r²SCAN+SOC gives SnCuCa in No. 129 an average DOS within approximately ±0.2 eV of the Fermi level of 0.490 states/eV per atom.